With DFT (LDA), we obtain for Cd3Al3SbAs2Se3 [Cm] a ΔHf of -0.46 eV per atom.

With SCAN+rVV10, we obtain for Sn2PbS2I2 [C2/m] a ΔHf of -0.61 eV per atom.

With MACE-MPA-0 (machine-learned potential), we obtain for ordered W0.5Mo0.5Si0.5Ge1.5 [Cm] a ΔHf of -0.13 eV per atom.

With DFT-PBEsol, we obtain for Cs2SrPb2Se2S2 [C2/m] a ΔHf of -1.10 eV per atom.

Calculations on KZn2BO3Cl2 [R32] with SevenNet-0 (machine-learned potential) yield a ΔHf of -1.90 eV per atom.

With DFT-PBEsol, we obtain for BaSrSeSO8 [P3m1] a ΔHf of -2.01 eV per atom.

With PET-OMat-S (machine-learned potential), we obtain for Pd4AuSn [C2] a ΔHf of -0.33 eV per atom.

With MACE-MPA-0 (machine-learned potential), we obtain for ordered InAs0.8P0.2 [Imm2] a ΔHf of -0.24 eV per atom.